DFT results

- CaMgH4 (space group P4/mmm): r2SCAN electronic DOS in a window of about ±0.2 eV centered on the Fermi energy 0.039 states/eV per atom, elastic constant C11 95.85 GPa, elastic constant C12 41.36 GPa, elastic constant C13 15.63 GPa, elastic constant C33 139.1 GPa, elastic constant C44 -37.32 GPa
- CdMn4S5 (space group R-3m), +1.5% biaxial strain in the (0001) plane, other dimensions held: PBEsol electronic DOS in a window of about ±0.2 eV centered on the Fermi energy 0.463 states/eV per atom, electron spin polarization in an energy window around E_F -17.22 %, highest spin moment of any atom 4.003 μB, average in-plane stress (σ_xx + σ_yy)/2 (tensile > 0) 2.380 GPa